First-principles data

| compound | space group | method | remark | result | measured |
|---|---|---|---|---|---|
| ordered Al₀.₂₅Ga₀.₇₅N | P-43m | PET-OMat-S (machine-learned potential) | - | arithmetic mean of the Voigt and Reuss shear moduli 110.4 GPa; E_Hill 273.1 GPa; C11 263.3 GPa; C12 127.8 GPa; C44 153.1 GPa; Poisson's ratio (Voigt–Reuss–Hill average) 0.237 | - |
| NaCu4SO3 | P3m1 | MACE-MPA-0 (machine-learned potential) | - | arithmetic mean of the Voigt and Reuss shear moduli 17.23 GPa; E_Hill 47.63 GPa; highest Gamma-point phonon wavenumber of the calculated cell 599.1 cm-1; Poisson's ratio (Voigt–Reuss–Hill average) 0.382; longitudinal sound speed in the polycrystalline material 4.168 km s⁻¹; polycrystalline transverse sound velocity 1.823 km s⁻¹ | - |
| cubic barium metatitanate | - | r²SCAN | - | arithmetic mean of the Voigt and Reuss shear moduli 119.9 GPa; E_Hill 294.9 GPa; C11 319.0 GPa; C12 113.6 GPa; C44 132.9 GPa; Poisson's ratio (Voigt–Reuss–Hill average) 0.230 | Young's modulus = 120 GPa (cubic, ceramic, above Tc), C11 = 214 GPa (cubic), C12 = 140 GPa (cubic), C44 = 119 GPa (cubic); BaTiO3 (P4mm): shear modulus = 38 GPa (ceramic, 298 K, about 99% dense, ultrasonic), Poisson's ratio = 0.3 (ceramic, poled, 5.55 g/cm3) |
| Ga₃Al₃Sb₃Bi₂As | Cm | PET-MAD-S 1.6 (machine-learned potential) | - | arithmetic mean of the Voigt and Reuss shear moduli 29.27 GPa; E_Hill 73.39 GPa; highest Gamma-point phonon wavenumber of the calculated cell 329.9 cm-1; GaAlSbBi–GaAlSbAs mixing energy (R3m endmembers as reference) -0.042 meV per atom | - |
| Ta3Nb3P4N2 | P1 | PET-OMat-S (machine-learned potential) | - | arithmetic mean of the Voigt and Reuss shear moduli 108.9 GPa; E_Hill 280.1 GPa; highest Gamma-point phonon wavenumber of the calculated cell 464.4 cm-1; TaNbP₂–TaNbN₂ mixing energy (C2 endmembers as reference) 267.6 meV per atom; Poisson's ratio (Voigt–Reuss–Hill average) 0.286; longitudinal sound speed in the polycrystalline material 6.248 km s⁻¹ | - |
| Hf₃Zr₃Si₂O₁₆ | F222 | MACE-MPA-0+D3(BJ) (machine-learned potential) | - | arithmetic mean of the Voigt and Reuss shear moduli 88.95 GPa; E_Hill 237.7 GPa; highest Gamma-point phonon wavenumber of the calculated cell 798.4 cm-1; Zr₃SiO₈–Hf₃SiO₈ mixing energy (P-43m endmembers as reference) 2.868 meV per atom; Poisson's ratio (Voigt–Reuss–Hill average) 0.336; longitudinal sound speed in the polycrystalline material 7.037 km s⁻¹ | - |
| Ta₂W₂CN₃ | Imm2 | PET-OMat-S (machine-learned potential) | - | arithmetic mean of the Voigt and Reuss shear moduli 209.3 GPa; E_Hill 522.6 GPa; Poisson's ratio (Voigt–Reuss–Hill average) 0.248; longitudinal sound speed in the polycrystalline material 6.425 km s⁻¹; polycrystalline transverse sound velocity 3.717 km s⁻¹; Debye temperature from elastic constants 556.8 K | - |
| Hg₈SeSTe₆ | Amm2 | Stillinger-Weber (force field) | - | arithmetic mean of the Voigt and Reuss shear moduli 15.66 GPa; E_Hill 42.19 GPa; highest Gamma-point phonon wavenumber of the calculated cell 321.6 cm-1; Hg₄STe₃–Hg₄SeTe₃ mixing energy (I-42m endmembers as reference) 0.587 meV per atom; Poisson's ratio (Voigt–Reuss–Hill average) 0.347; longitudinal sound speed in the polycrystalline material 2.871 km s⁻¹ | - |
| ordered NiGe₀.₅Si₀.₅ | Pmn2₁ | SevenNet-l3i5 (machine-learned potential) | - | arithmetic mean of the Voigt and Reuss shear moduli 45.74 GPa; E_Hill 125.2 GPa | - |
| Ti₃CN₂ | Cmmm | PET-MAD-S 1.6 (machine-learned potential) | - | arithmetic mean of the Voigt and Reuss shear moduli 168.0 GPa; E_Hill 412.4 GPa; Poisson's ratio (Voigt–Reuss–Hill average) 0.228; longitudinal sound speed in the polycrystalline material 9.569 km s⁻¹; polycrystalline transverse sound velocity 5.683 km s⁻¹; Debye temperature from elastic constants 876.4 K | - |
| NbMoN₂ | Pmm2 | PET-OMAD-S (machine-learned potential) | - | arithmetic mean of the Voigt and Reuss shear moduli 161.6 GPa; E_Hill 413.8 GPa; Poisson's ratio (Voigt–Reuss–Hill average) 0.281 | - |
| Cs₂BiSbO₄ | C2 | LDA | doubtful: it relaxed to a cell whose proportions differ from the given one's by over 8% | arithmetic mean of the Voigt and Reuss shear moduli 13.66 GPa; E_Hill 35.71 GPa | - |
| Sn₃SbAs₂ | Immm | PET-OMAD-S (machine-learned potential) | - | arithmetic mean of the Voigt and Reuss shear moduli 26.49 GPa; E_Hill 69.38 GPa; highest Gamma-point phonon wavenumber of the calculated cell 156.6 cm-1; Poisson's ratio (Voigt–Reuss–Hill average) 0.309; longitudinal sound speed in the polycrystalline material 3.711 km s⁻¹; polycrystalline transverse sound velocity 1.949 km s⁻¹ | - |
| FeNi₂ | Pmmm | MACE-MPA-0 (machine-learned potential) | - | arithmetic mean of the Voigt and Reuss shear moduli 89.31 GPa; E_Hill 231.6 GPa; Poisson's ratio (Voigt–Reuss–Hill average) 0.297; longitudinal sound speed in the polycrystalline material 6.024 km s⁻¹; polycrystalline transverse sound velocity 3.239 km s⁻¹; Debye temperature from elastic constants 480.3 K | - |
| Sn2GeSi | P3m1 | SevenNet-l3i5 (machine-learned potential) | - | arithmetic mean of the Voigt and Reuss shear moduli 17.57 GPa; E_Hill 47.57 GPa; C11 68.46 GPa; C12 38.27 GPa; C13 46.01 GPa; C33 104.5 GPa | - |
| BiSbSeTe2 | R3m | PET-MAD-S 1.6+D3(BJ) (machine-learned potential) | - | arithmetic mean of the Voigt and Reuss shear moduli 18.94 GPa; E_Hill 47.45 GPa; C11 68.26 GPa; C12 20.30 GPa; C13 19.53 GPa; C33 40.87 GPa | - |